Simulation summary

Task: estimate the DFT-PBEsol result for CdZn$_{3}$SeTe$_{2}$S (Pm).
Answer: bulk modulus 55 GPa

Task: estimate the DFT-PBEsol result for Ni$_{5}$GaAs (nickel gallium arsenide) (P4/mmm).
Answer: bulk modulus 195 GPa

Task: estimate the SevenNet-l3i5 (machine-learned potential) result for GaScGe2O7 (C2).
Answer: bulk modulus 138 GPa

Q: What does MACE-MPA-0 (machine-learned potential) give for TiVC2 (P63/mmc)?
A: The bulk modulus is 327 GPa.

Task: estimate the DFT-r2SCAN result for the Mg-Ta-Ir compound MgTaIr$_{2}$ (Pmmm).
Answer: bulk modulus 203 GPa

Task: estimate the DFT-PBEsol result for CuBSSe (Cc).
Answer: bulk modulus 114 GPa

Q: What does DFT-PBEsol give for Co4SnGe7 (P-43m)?
A: The bulk modulus is 135 GPa.

Q: What does DFT-PBEsol give for TaNbInC (tantalum niobium indium carbide) (P$\bar{6}$m2)?
A: The bulk modulus is 180 GPa.

Task: estimate the SevenNet-l3i5 (machine-learned potential) result for the W-Nb-Mo compound W$_{4}$NbMo$_{3}$ (Cm).
Answer: bulk modulus 273 GPa

Task: estimate the MACE-MPA-0 (machine-learned potential) result for As2Cu3K2Rb (R-3m, #166).
Answer: bulk modulus 22 GPa

Q: What does DFT-HSE06 give for ordered Ir$_{2}$Ge$_{0.5}$Si$_{0.5}$ (P4/mmm)?
A: The bulk modulus is 267 GPa.

Task: estimate the DFT-PBEsol result for the Ba-Ag-Sn compound BaAgSn (P6$_{3}$/mmc).
Answer: bulk modulus 41 GPa

Q: What does DFT-PBEsol give for Ga$_{3}$AlP$_{3}$Sb (R3m)?
A: The bulk modulus is 74 GPa.

Q: What does PET-MAD-S 1.6 (machine-learned potential) give for Y$_{2}$ScInN$_{4}$ (yttrium scandium indium nitride) (P4/mmm)?
A: The bulk modulus is 168 GPa.

Task: estimate the DFT-PBEsol result for CaLaAgSe$_{3}$ (calcium lanthanum silver selenide) (P2$_{1}$/m).
Answer: bulk modulus 50 GPa

Q: What does DFT-r2SCAN give for stannite Cu$_{2}$CdGeS$_{4}$?
A: The bulk modulus is 77 GPa.

Q: What does DFT-PBEsol give for Sc$_{2}$TaNbO$_{8}$ (scandium tantalum niobium oxide) (P$\bar{1}$)?
A: The bulk modulus is 204 GPa.

Task: estimate the DFT-PBEsol result for LuZrSbO6 (P312).
Answer: bulk modulus 155 GPa

Q: What does PET-OMAD-S (machine-learned potential) give for TaMoSi (tantalum molybdenum silicide) (P$\bar{6}$2m)?
A: The bulk modulus is 221 GPa.

Task: estimate the PET-OMAD-S (machine-learned potential) result for ordered Sc$_{0.625}$Ga$_{0.375}$N (Pmmm).
Answer: bulk modulus 203 GPa

Q: What does DFT-PBEsol give for RbBeAs (rubidium beryllium arsenide) (P$\bar{6}$m2)?
A: The bulk modulus is 41 GPa.

Q: What does DFT-PBEsol give for WAgNi4 (F-43m)?
A: The bulk modulus is 244 GPa.

Q: What does DFT-HSE06 give for Sr2RuAgN (P4/mmm)?
A: The bulk modulus is 68 GPa.

Task: estimate the PET-MAD-S 1.6 (machine-learned potential) result for CaRh$_{3}$GaGe (calcium rhodium gallium germanide) (P$\bar{6}$m2).
Answer: bulk modulus 139 GPa